Computed values

| formula | symmetry | case | functional | remark | result |
|---|---|---|---|---|---|
| monoclinic HfO2 | P21/c | interstitial Ni, net spin 1 μB at charge -1 and 0 μB at charge -2 | DD-r²SCAN | one charge is never the lowest (negative U); a lower electronic state was found; one vibration describes it poorly; the carrier changes its orbital on the way; such barriers missed their lab check, and real ones can be far lower | classical thermal barrier for electron capture from the 1D configuration-coordinate model, starting charge state -1 0.17 eV; non-radiative electron-capture barrier by Marcus theory, starting from charge state -1 0.09 eV |
| wurtzite GaN | P6_3mc | O_{N}–Va_{N} pair, net spin 1 μB at charge +1 and 0 μB at charge 0 | DD-r²SCAN | such barriers missed their lab check, and real ones can be far lower | classical thermal barrier for electron capture from the 1D configuration-coordinate model, starting charge state +1 0.00 eV; non-radiative electron-capture barrier by Marcus theory, starting from charge state +1 0.00 eV; ΔE_b for hole capture, q = 0 (classical, from potential energy curves along the configuration coordinate) 1.60 eV; Marcus barrier height for hole trapping at the defect with charge 0 1.34 eV |
| wurtzite AlN | P6_3mc | Hf_{Al}, net spin 1 μB at charge 0 and 2 μB at charge -1 | HISS | the spin is unsure; such barriers missed their lab check, and real ones can be far lower | classical thermal barrier for electron capture from the 1D configuration-coordinate model, starting charge state 0 0.02 eV; non-radiative electron-capture barrier by Marcus theory, starting from charge state 0 0.03 eV |
| sapphire (Al2O3) | - | Cl_{O}, net spin 1 μB at charge 0 and 0 μB at charge -1 | HSE06 hybrid DFT | one charge is never the lowest (negative U); from an extrapolated curve; such barriers missed their lab check, and real ones can be far lower | classical thermal barrier for electron capture from the 1D configuration-coordinate model, starting charge state 0 0.10 eV; non-radiative electron-capture barrier by Marcus theory, starting from charge state 0 0.11 eV |
| anatase TiO2 | I41/amd | Fe on Ti's site, net spin 4 μB at charge +2 and 3 μB at charge +1 | r2SCAN meta-GGA | the same atoms are lower as another defect; the spin is unsure; such barriers missed their lab check, and real ones can be far lower | classical thermal barrier for electron capture from the 1D configuration-coordinate model, starting charge state +2 0.56 eV |
| rutile SnO2 | P42/mnm | S on O's site, net spin 1 μB at charge +5 and 0 μB at charge +4 | DD-r²SCAN | one charge is never the lowest (negative U); the same atoms are lower as another defect; it has rearranged away from the named sites; an unsure charge correction; such barriers missed their lab check, and real ones can be far lower | classical thermal barrier for electron capture from the 1D configuration-coordinate model, starting charge state +5 0.39 eV; non-radiative electron-capture barrier by Marcus theory, starting from charge state +5 0.24 eV; ΔE_b for hole capture, q = +4 (classical, from potential energy curves along the configuration coordinate) 0.03 eV; Marcus barrier height for hole trapping at the defect with charge +4 0.03 eV |
| cubic Y2O3 | Ia-3 | Va_{Y}, on the Y site with 6 O neighbours at a mean 2.28 Å, net spin 1 μB at charge -2 and 0 μB at charge -3 | r2SCAN meta-GGA | one charge is never the lowest (negative U); such barriers missed their lab check, and real ones can be far lower | classical thermal barrier for electron capture from the 1D configuration-coordinate model, starting charge state -2 1.51 eV |
| h-BN | P6_3/mmc | C_{N}, net spin 0 μB at charge +1 and 1 μB at charge 0 | HISS | such barriers missed their lab check, and real ones can be far lower | ΔE_b for hole capture, q = 0 (classical, from potential energy curves along the configuration coordinate) 0.01 eV; Marcus barrier height for hole trapping at the defect with charge 0 0.01 eV |
| β-Si3N4 | P6_3/m | P_{Si}–O_{i} pair, net spin 1 μB at charge 0 and 0 μB at charge -1 | r2SCAN meta-GGA | it has rearranged away from the named sites; such barriers missed their lab check, and real ones can be far lower | classical thermal barrier for electron capture from the 1D configuration-coordinate model, starting charge state 0 2.35 eV; Marcus barrier height for hole trapping at the defect with charge -1 0.02 eV |
| 4H-SiC | P63mc | vanadium (V, which isn't a vacancy) on Si's site next to a vacancy of C, on the hexagonal site of C and the quasi-cubic site of Si, net spin 1 μB at charge +2 and 2 μB at charge +1, in a metastable form at charge +1 | HISS | from an extrapolated curve; such barriers missed their lab check, and real ones can be far lower | ΔE_b for hole capture, q = +1 (classical, from potential energy curves along the configuration coordinate) 0.00 eV |
| diamond cubic Si | Fd-3m | B on Si's site next to S on Si's site, net spin 0 μB at charge +1 and 1 μB at charge 0 | HISS | from an extrapolated curve; such barriers missed their lab check, and real ones can be far lower | classical thermal barrier for electron capture from the 1D configuration-coordinate model, starting charge state +1 0.30 eV |
| sphalerite ZnSe | - | Se_{Zn}, net spin 0 μB at charge 0 and 1 μB at charge -1 | HSE06 hybrid DFT | one vibration describes it poorly; such barriers missed their lab check, and real ones can be far lower | classical thermal barrier for electron capture from the 1D configuration-coordinate model, starting charge state 0 0.07 eV |
| hexagonal La2O3 | - | Co_{La}, net spin 3 μB at charge -1 and 2 μB at charge -2, in a metastable form at charge -1 | DD-r²SCAN | it has rearranged away from the named sites; a real capture probably passes through an excited state; the carrier changes its orbital on the way; one vibration describes it poorly; from an extrapolated curve; such barriers missed their lab check, and real ones can be far lower | classical thermal barrier for electron capture from the 1D configuration-coordinate model, starting charge state -1 0.04 eV; non-radiative electron-capture barrier by Marcus theory, starting from charge state -1 0.03 eV |
| argutite (GeO2) | - | Ta_{Ge}, net spin 0 μB at charge +1 and 1 μB at charge 0 | r2SCAN meta-GGA | one charge would lose its carrier to a band; such barriers missed their lab check, and real ones can be far lower | classical thermal barrier for electron capture from the 1D configuration-coordinate model, starting charge state +1 0.35 eV; ΔE_b for hole capture, q = 0 (classical, from potential energy curves along the configuration coordinate) 1.45 eV |
| beta-Ga2O3 | C2/m | C_{O}–Va_{O} pair, on the O site with 4 Ga neighbours at a mean 2.01 Å and the O site with 3 Ga neighbours at a mean 1.87 Å, net spin 1 μB at charge -1 and 0 μB at charge -2, in a metastable form at charge -1 | r2SCAN meta-GGA | one charge is never the lowest (negative U); the carrier changes its orbital on the way; the host also self-traps holes; from an extrapolated curve; such barriers missed their lab check, and real ones can be far lower | ΔE_b for hole capture, q = -2 (classical, from potential energy curves along the configuration coordinate) 0.53 eV |
| InGaZnO4 | P2/m | Sn_{Ga}–Va_{In} pair, with its cations ordered, on the In site with 6 O neighbours at a mean 2.19 Å, net spin 1 μB at charge -1 and 0 μB at charge -2 | HISS | the same atoms are lower as another defect; from an extrapolated curve; such barriers missed their lab check, and real ones can be far lower | ΔE_b for hole capture, q = -2 (classical, from potential energy curves along the configuration coordinate) 0.07 eV |